First-principles data

At the PBE0-D3(BJ)/SMD//B3LYP-D4 level, F⁻-mediated splitting of Sc(OH)2(H2O)-OSc(OH)2(H2O) (Sc2O3 model cluster) at its Sc–O bond under aqueous conditions (pathway with the entering group first bound to the metal, at 1 M etchant with 3 more explicit waters) (remark: this method missed its lab check; the change with temperature is unreliable; the metal has fewer neighbors than in many solids, so may react far more easily than its film; the metal may hold too few waters; ωB97M-V's barriers on metals are below measured ones; forms with a further bridge, which can be much lower, were left out) shows a log10 of the Eyring rate constant per bond (s⁻¹) at 80 °C and 1 M etchant of 8.2.

According to r2SCAN-D4/SMD//B3LYP-D4, the Si-Si bond rupture of Si(OH)2-Si under attack by OH⁻ (with N(CH3)4⁺) in aqueous solution, on an edge of a ten-atom cage of silicon with H caps, as on a (100) face (cluster model) (with 3 extra water molecules treated explicitly, 1 mol L⁻¹ preassembled etchant, via an associative pathway) (remark: this method missed its lab check; the change with temperature is unreliable) has a log10(k_Eyring/s⁻¹) per bond at 80 °C with 1 mol/L pre-associated etchant of 3.9.

According to r2SCAN-D4/SMD//B3LYP-D4, the aqueous cleavage of the Al-Sb bond of AlCl2(H2O)-SbH2 (a cluster model of AlSb) by HF (3 further explicit waters, etchant at 1 mol/L, a path on which the metal first binds the new group) (remark: this method missed its lab check; the change with temperature is unreliable; the metal has fewer neighbors than in many solids, so may react far more easily than its film; the metal may hold too few waters; ωB97M-V's barriers on metals are below measured ones) has a log10 of the Eyring rate constant per bond (s⁻¹) at 80 °C and 1 M etchant of 7.1.

At the PBE0-D3(BJ)/SMD//B3LYP-D4 level, the cleavage of the Al–N bond by H3PO4 in water for the Al(OH)F(H2O)-NHAl(OH)2(H2O) cluster model of AlN (pathway with the entering group first bound to the metal, at 1 M etchant with 3 more explicit waters) (remark: this method missed its lab check; the change with temperature is unreliable; rough, as its top isn't a saddle; the metal has fewer neighbors than in many solids, so may react far more easily than its film; the metal may hold too few waters; ωB97M-V's barriers on metals are below measured ones; forms with a further bridge, which can be much lower, were left out) shows a log10 of the Eyring rate constant per bond (s⁻¹) at 80 °C and 1 M etchant of 3.9 and a log10 of the Eyring rate constant per bond (s⁻¹) at 160 °C and 1 M etchant of 5.7.

At the ωB97M-V/C-PCM//B3LYP-D4 level, the rupture of the Si–N linkage upon HF2⁻ attack on Si(OH)3–NHSiH3 (a molecular model of silicon nitride) in aqueous media (4 additional explicit H₂O, etchant at 1 mol L⁻¹, associative reaction path) (remark: this method missed its lab check; the change with temperature is unreliable; ωB97M-V's Si-N barriers are far below those from measured etch rates) shows a log10 of the Eyring rate constant per bond (s⁻¹) at 80 °C and 1 M etchant of 3.3.

At the ωB97M-V/SMD//B3LYP-D4 level, HF-induced splitting of Ti(OH)3-OTi(OH)3 (TiO2 model cluster) at its Ti–O bond with H3O⁺ as co-reactant under aqueous conditions (pathway with the new ligand coordinating to the metal first, 3 additional explicit waters, preformed etchant complex at 1 mol/L) (remark: this method missed its lab check; rough, as its top isn't a saddle; the metal has fewer neighbors than in many solids, so may react far more easily than its film; the metal may hold too few waters; ωB97M-V's barriers on metals are below measured ones; forms with a further bridge, which can be much lower, were left out) shows a log10(k_Eyring/s⁻¹) per bond at 25 °C with 1 mol/L pre-associated etchant of 3.1.

At the ωB97M-V/SMD//B3LYP-D4 level, wet-chemical Si-H bond oxidation by aqueous PAA (peracetic acid) in a Si(SiH3)(OH)2-H cluster representing silicon (extra explicit H2O: 3, etchant: 1 mol/L, reaction type: multistep oxidation) (remark: this method missed its lab check) shows a log10 of the Eyring rate constant per bond (s⁻¹) at 25 °C and 1 M etchant of -4.7 and a base-10 logarithm of the second-order rate constant per bond in L/(mol·s) from the Eyring equation at 25 °C and infinite dilution of -4.7.

According to PBE0-D3(BJ)/SMD//B3LYP-D4, Si-Si scission by HF2⁻(aq) (Si model cluster: SiH(SiH3)2-SiH3) (6 additional explicit H₂O, etchant at 1 mol L⁻¹, associative reaction path) (remark: this method missed its lab check; the change with temperature is unreliable; rough, as its top isn't a saddle) has a log10 of the Eyring rate constant per bond (s⁻¹) at 80 °C and 1 M etchant of -9.0.

According to PBE0-D3(BJ)/SMD//B3LYP-D4, the aqueous cleavage of the Ge-H bond of Ge(SiH3)3-H (a cluster model of SiGe) by water (helped by H3PO4) (3 further explicit waters, etchant at 1 mol/L, direct path with no adduct) (remark: this method missed its lab check; the change with temperature is unreliable; ωB97M-V's barriers for Ge and SiGe are far above those from measured etch rates) has a log10 of the Eyring rate constant per bond (s⁻¹) at 80 °C and 1 M etchant of -10.5 and a log10 of the Eyring rate constant per bond (s⁻¹) at 160 °C and 1 M etchant of -7.8.

At the r2SCAN-D4/SMD//B3LYP-D4 level, the oxidation by H2O2(aq) combined with H3O⁺ of the gallium-arsenic bond in the Ga(OH)2(H2O)-AsH2 cluster used to model GaAs (multi-step oxidation pathway, 3 extra explicit waters, 1 mol L⁻¹ pre-associated etchant) (remark: this method missed its lab check; the metal has fewer neighbors than in many solids, so may react far more easily than its film; the metal may hold too few waters; ωB97M-V's barriers on metals are below measured ones) shows a log10(k_Eyring/s⁻¹) per bond at 25 °C with 1 mol/L pre-associated etchant of 2.6.

According to ωB97M-V/C-PCM//B3LYP-D4, the aqueous cleavage of the Si-Ge bond of SiH-Ge at a corner of a ten-atom cage cut from silicon and capped with H, as on a (111) face, with Si elsewhere (a cluster model of SiGe) by water (3 further explicit waters, in pure water, associative path) (remark: this method missed its lab check; the change with temperature is unreliable; rough, as its top isn't a saddle; ωB97M-V's barriers for Ge and SiGe are far above those from measured etch rates) has a per-bond log10 TST rate (rate in s⁻¹) in water alone at T = 80 °C of -7.9 and a per-bond log10 TST rate (rate in s⁻¹) in water alone at T = 160 °C of -5.4.

At the PBE0-D3(BJ)/SMD//B3LYP-D4 level, the aqueous cleavage of the Si-C bond of Si(OH)3-CH3 (a cluster model of a low-k organosilicate) by acid hydrolysis with H3O⁺ (4 further explicit waters, etchant at 1 mol/L, dissociative path) (remark: this method missed its lab check; the change with temperature is unreliable; a structure keeps a stray imaginary mode; probably too high, as the hydronium must stay beside the bond) shows a log10 of the Eyring rate constant per bond (s⁻¹) at 80 °C and 1 M etchant of -12.2 and a log10 of the Eyring rate constant per bond (s⁻¹) at 160 °C and 1 M etchant of -9.2.

At the ωB97M-V/C-PCM//B3LYP-D4 level, hydrolysis of the Si–Ge bond in the SiGe cluster model Si(GeH3)(OH)2-GeH3 by H2O in aqueous solution (no additional explicit waters, 1 M etchant, direct pathway without adduct formation) (remark: this method missed its lab check; the change with temperature is unreliable; ωB97M-V's barriers for Ge and SiGe are far above those from measured etch rates) shows a per-bond log10 TST rate (rate in s⁻¹) in water alone at T = 80 °C of -6.7 and a per-bond log10 TST rate (rate in s⁻¹) in water alone at T = 160 °C of -3.9.

At the ωB97M-V/C-PCM//B3LYP-D4 level, the cleavage of the Al–N bond by H3PO4 in water for the Al(NH2)2(NH3)-NHAl(NH2)2(NH3) cluster model of AlN (pathway with the entering group first bound to the metal, at 1 M etchant with 3 more explicit waters) (remark: this method missed its lab check; the change with temperature is unreliable; the metal has fewer neighbors than in many solids, so may react far more easily than its film; the metal may hold too few waters; ωB97M-V's barriers on metals are below measured ones; forms with a further bridge, which can be much lower, were left out) shows a log10 of the Eyring rate constant per bond (s⁻¹) at 80 °C and 1 M etchant of 5.9 and a log10 of the Eyring rate constant per bond (s⁻¹) at 160 °C and 1 M etchant of 7.3.

At the ωB97M-V/C-PCM//B3LYP-D4 level, the aqueous cleavage of the Hf-N bond of HfF3-NHHf(OH)3 (a cluster model of the oxidised surface of a nitride of Hf) by HF2⁻ (3 further explicit waters, etchant at 1 mol/L, a path on which the metal first binds the new group) (remark: this method missed its lab check; the change with temperature is unreliable; the metal has fewer neighbors than in many solids, so may react far more easily than its film; the metal may hold too few waters; ωB97M-V's barriers on metals are below measured ones; forms with a further bridge, which can be much lower, were left out) shows a log10 of the Eyring rate constant per bond (s⁻¹) at 80 °C and 1 M etchant of 2.6.

At the r2SCAN-D4/SMD//B3LYP-D4 level, Si(OSiH3)2F–OSiH3 + H3O⁺(aq) (Si–O acid hydrolysis, SiO2 cluster model) (3 additional explicit H₂O, etchant at 1 mol L⁻¹, associative reaction path) (remark: this method missed its lab check; the change with temperature is unreliable; probably too high, as the hydronium must stay beside the bond) shows a log10 of the Eyring rate constant per bond (s⁻¹) at 80 °C and 1 M etchant of -1.2 and a log10 of the Eyring rate constant per bond (s⁻¹) at 160 °C and 1 M etchant of -0.6.

According to LC-ωPBE-D3(BJ)/SMD//B3LYP-D4, aqueous H2O2/NH3 oxidation of the Si-H bond, with Si(SiH3)2F-H as a cluster model of silicon (multi-step oxidation pathway, 3 extra explicit waters, 1 mol L⁻¹ pre-associated etchant) (remark: this method missed its lab check; the change with temperature is unreliable) has a log10(k_Eyring/s⁻¹) per bond at 80 °C with 1 mol/L pre-associated etchant of -1.6.

At the LC-ωPBE-D3(BJ)/SMD//B3LYP-D4 level, the aqueous cleavage of the Ti-O bond of Ti(OSiH3)2(OH)-OSiH3 (a cluster model of a silicate of Ti) by HF2⁻ (3 further explicit waters, etchant at 1 mol/L, a path on which the metal first binds the new group) (remark: this method missed its lab check; the change with temperature is unreliable; rough, as its top isn't a saddle; the metal has fewer neighbors than in many solids, so may react far more easily than its film; the metal may hold too few waters; ωB97M-V's barriers on metals are below measured ones; forms with a further bridge, which can be much lower, were left out) shows a log10 of the Eyring rate constant per bond (s⁻¹) at 80 °C and 1 M etchant of 6.2.

According to PBE0-D3(BJ)/SMD//B3LYP-D4, Si-Ge bond breaking by H2O, with assistance from NH3, in the water-solvated SiH(GeH3)2-GeH3 cluster model of SiGe (3 extra explicit H2O, [etchant] = 1 M, direct route, no adduct) (remark: this method missed its lab check; the change with temperature is unreliable; ωB97M-V's barriers for Ge and SiGe are far above those from measured etch rates) has a log10 of the Eyring rate constant per bond (s⁻¹) at 80 °C and 1 M etchant of 0.2.

At the r2SCAN-D4/SMD//B3LYP-D4 level, the aqueous cleavage of the Sc-O bond of ScCl2(H2O)-OSc(OH)2(H2O) (a cluster model of Sc2O3) by F⁻ (3 further explicit waters, etchant at 1 mol/L, a path on which the metal first binds the new group) (remark: this method missed its lab check; the change with temperature is unreliable; another path, with a much lower barrier, may be taken instead; the metal has fewer neighbors than in many solids, so may react far more easily than its film; the metal may hold too few waters; ωB97M-V's barriers on metals are below measured ones; forms with a further bridge, which can be much lower, were left out) shows a log10 of the Eyring rate constant per bond (s⁻¹) at 80 °C and 1 M etchant of 6.6.

According to PBE0-D3(BJ)/SMD//B3LYP-D4, the aqueous cleavage of the Si-N bond of Si(OH)3-NH2 (a cluster model of silicon nitride) by H3PO4 with H3O⁺ (3 further explicit waters, etchant at 1 mol/L, its parts already together, associative path) (remark: this method missed its lab check; the change with temperature is unreliable; ωB97M-V's Si-N barriers are far below those from measured etch rates) has a log10(k_Eyring/s⁻¹) per bond at 160 °C with 1 mol/L pre-associated etchant of 9.8.

At the r2SCAN-D4/SMD//B3LYP-D4 level, the aqueous cleavage of the Sn-O bond of Sn(OH)3-OGa(OH)2(H2O) (a cluster model of an oxide of In, Ga, Zn or Sn, such as IGZO or ITO) by HF2⁻ (3 further explicit waters, etchant at 1 mol/L, a path on which the metal first binds the new group) (remark: this method missed its lab check; the change with temperature is unreliable; the metal has fewer neighbors than in many solids, so may react far more easily than its film; the metal may hold too few waters; ωB97M-V's barriers on metals are below measured ones; forms with a further bridge, which can be much lower, were left out) shows a log10 of the Eyring rate constant per bond (s⁻¹) at 80 °C and 1 M etchant of 7.1.

According to r2SCAN-D4/SMD//B3LYP-D4, the aqueous cleavage of the Hf-N bond of HfF3-NHHf(OH)3 (a cluster model of the oxidised surface of a nitride of Hf) by H2O2 (keeping its O-O bond) (3 further explicit waters, etchant at 1 mol/L, a path on which the metal first binds the new group) (remark: this method missed its lab check; the change with temperature is unreliable; the metal has fewer neighbors than in many solids, so may react far more easily than its film; the metal may hold too few waters; ωB97M-V's barriers on metals are below measured ones; forms with a further bridge, which can be much lower, were left out) has a log10 of the Eyring rate constant per bond (s⁻¹) at 80 °C and 1 M etchant of 3.3.

At the PBE0-D3(BJ)/SMD//B3LYP-D4 level, Si(GeH3)3–GeH3 + H3O⁺(aq) (Si–Ge acid hydrolysis, SiGe cluster model) (3 extra explicit H2O, [etchant] = 1 M, direct route, no adduct) (remark: this method missed its lab check; the change with temperature is unreliable; probably too high, as the hydronium must stay beside the bond; ωB97M-V's barriers for Ge and SiGe are far above those from measured etch rates) shows a log10 of the Eyring rate constant per bond (s⁻¹) at 80 °C and 1 M etchant of -17.5 and a log10 of the Eyring rate constant per bond (s⁻¹) at 160 °C and 1 M etchant of -13.7.